First-principles data

clean TiN(100) surface, reaction [C6H5O3P]H* + MoCl5 → [C6H5O3P]MoCl4* + HCl at a full inhibitor layer of phenylphosphonic acid (bound by PhPO3H2 → PC6H6O3* + ½ H2; 4.5 per nm²), less one molecule per cell,, supercell area of 1.78 nm² by rev-vdW-DF2//r2SCAN+rVV10 (remark: not checked against measurements; an unconfirmed saddle) => transition-state energy (relative to the separated reactants) 0.66 eV